r²SCAN run on ScTa2Au2 (space group I4/mmm, No. 139) finished: density ρ = 14.27 g/cc, decomposition energy (negative if stable) = 280 meV atom⁻¹, E_coh per atom = 5.60 eV/atom, electronic DOS g(EF) = 0.83 per eV per atom
PBE0 run on Rb3FeO5 (space group I4/mcm, No. 140) finished: electronic band gap at the PBE0 level = 3.55 eV
r²SCAN run on LiEuCdIn (space group F-43m, No. 216) finished: magnetization M = 0.0 μ_B/atom
r2SCAN+U run on RbFePdF6 (space group I-4, No. 82) finished: density ρ = 3.85 g/cc, decomposition energy (negative if stable) = 81 meV atom⁻¹